| Compound | Symmetry | System | Theory | Remark | Result |
|---|---|---|---|---|---|
| UV2O6 | P-31m | - | PBEsol+SOC | doubtful | density of states within about 0.4 eV of the Fermi level 0.714 states/eV per atom |
| Co$_7$Nb | Fm$\bar{3}$m | neutral $\mathrm{Co_{Nb}}$ defect, Nb-rich limit, 32-atom supercell | MACE-MPA-0 (machine-learned potential) | - | defect formation energy 0.2 eV |